Simulation summary

According to DFT-PBEsol, TaW2MoP4 (C2) has a density of states within about 0.2 eV of the Fermi level of 0.483 states/eV per atom, a shear modulus (Hill average) of 141.2 GPa, a Young's modulus (Hill average) of 354.5 GPa, a Poisson's ratio (Hill average) of 0.255, a longitudinal speed of sound in a polycrystal of 6.252 km/s and a transverse speed of sound in a polycrystal of 3.583 km/s.
According to optPBE-vdW, intermetallic SrMgAu2Sn2 (P-3m1, no. 164) (lattice parameters set to SrMgAu2Ga2 values) has a density of states within about 0.2 eV of the Fermi level of 0.381 states/eV per atom.
According to rev-vdW-DF2, intermetallic Zr3Ni (P4/mmm, no. 123) has a density of states within about 0.2 eV of the Fermi level of 0.788 states/eV per atom and a mean Fermi velocity of 3.439 10⁵ m/s.
At the vdW-DF-cx level, gamma′-TaCo3 shows a density of states within about 0.2 eV of the Fermi level of 0.960 states/eV per atom and a mean Fermi velocity of 2.557 10⁵ m/s.
At the DFT-PBEsol level, intermetallic ZrCu2 (P21/m, no. 11) (lattice parameters set to ZrGe2 values) shows a density of states within about 0.2 eV of the Fermi level of 1.014 states/eV per atom.
According to optB88-vdW, BaAg2Si2 (barium silver silicide) (I4/mmm, no. 139) ((110) in-plane biaxial strain of +2%) has a density of states within about 0.2 eV of the Fermi level of 0.370 states/eV per atom, an energy relative to the unstrained cell of 6.297 meV/atom and a mean in-plane stress, positive in tension of 2.265 GPa.
At the DFT-PBEsol level, Nb4GaGeC2 (P-6m2, no. 187) shows a density of states within about 0.2 eV of the Fermi level of 0.399 states/eV per atom, a shear modulus (Hill average) of 104.6 GPa, a Young's modulus (Hill average) of 266.6 GPa, an elastic constant C11 of 309.1 GPa, an elastic constant C12 of 122.1 GPa and an elastic constant C13 of 160.3 GPa.
According to DFT-HSE06, platinum monoboride (PtB) (Pnma, no. 62) (lattice parameters set to NiB values) has a density of states within about 0.2 eV of the Fermi level of 0.186 states/eV per atom.